DFT results

Th$_{2}$AsI$_{2}$ in R-3m was studied in rev-vdW-DF2, where its calculated electronic band gap equals 0.00 eV.

Within r2SCAN meta-GGA, the (110) surface of Sc6Ni2Pd in Immm (no spin) is found to have a γ$_{surf}$ of 1.33 J/m2.

Within r²SCAN, for the best-conducting or the mean polarisation, Sc$_{3}$Ir$_{2}$Cu in P-3m1 (remark: above a zero of ε1 at 2.63 eV that is too damped to count) is found to have an energy of the lowest-lying plasmon mode for the most conducting or the mean polarization of 13.11 eV.

Within r2SCAN meta-GGA, Hf$_{3}$ZrC$_{4}$ in Pm-3m is found to have an atomic volume of 12.6 Å³ per atom.

MnFeGe$_{2}$ in P2$_{1}$ was studied in r2SCAN meta-GGA, where its atomic volume equals 13.6 Å³ per atom.

LuGaN2 in Pna21 was studied in HSE06 hybrid DFT, where its atomic volume equals 13.8 Å³ per atom.

Within r2SCAN meta-GGA, bismuth(III) azide (Bi(N$_{3}$)$_{3}$) in P-1 is found to have a bulk modulus K of 19 GPa.

Within r2SCAN meta-GGA, AgIn$_{2}$SbTe$_{2}$ in I-4m2 is found to have a calculated electronic band gap of 0.09 eV.

Within r2SCAN meta-GGA, CuHgInTe$_{3}$ in Cc is found to have a calculated Kane energy E$_{P}$ of the lowest direct interband transition of 2.89 eV.

Within r2SCAN meta-GGA, BaAuZn in P63/mmc is found to have a shear modulus G of 10 GPa and a Young's modulus of 28 GPa.

Within r²SCAN+rVV10, the (2 1 0) surface of aluminum fluoride oxide (AlOF) in Pnma is found to have a γ$_{surf}$ of 1.37 J/m2.

Within r2SCAN meta-GGA, the (1 1 1) surface of LiCa$_{2}$CuN$_{2}$ in P4$_{2}$/mnm is found to have a γ$_{surf}$ of 1.16 J/m2.